r²SCAN+rVV10 and r²SCAN predicts that gamma-CsPbCl3 has an average ħω_LO of 26 meV.
r²SCAN predicts that BaPdTeO6 (space group P312) has an average ħω_LO of 42 meV.
r²SCAN+rVV10 and r²SCAN predicts that Ba2TeSe (space group R-3m) has an average ħω_LO of 19 meV.
r²SCAN+rVV10 and r²SCAN predicts that Sr9As4S15 (space group R3m) has an average ħω_LO of 31 meV.
r²SCAN gives ZnGaAsS (space group R3m) an average ħω_LO of 38 meV.
r²SCAN predicts that Ga3AsS3 (space group Cm) has an average ħω_LO of 32 meV.
r²SCAN+rVV10 and r²SCAN gives K2GeAs2 (space group Ibam) an average ħω_LO of 20 meV.
r²SCAN gives LaAuOSe (space group Cmme) an average ħω_LO of 35 meV.
r²SCAN+rVV10 and r²SCAN predicts that SrLaCuSe2S (space group Cmcm) has an average ħω_LO of 26 meV.
r²SCAN predicts that Ca2CrN3 (space group P-1) has an average ħω_LO of 54 meV.
r²SCAN predicts that BaNb4O11 (space group P6322) has an average ħω_LO of 79 meV.
r²SCAN+rVV10 and r²SCAN gives NH3 (space group P213) an average ħω_LO of 75 meV.
r²SCAN predicts that NbSbO5 (space group C2/c) has an average ħω_LO of 73 meV.
r²SCAN+rVV10 and r²SCAN predicts that Te2Se (space group P63mc) has an average ħω_LO of 18 meV.
r²SCAN+rVV10 and r²SCAN gives Na2CdSnS4 (space group I-4) an average ħω_LO of 33 meV.
r²SCAN+rVV10 and r²SCAN gives Cs2SiAs2 (space group Ibam) an average ħω_LO of 16 meV.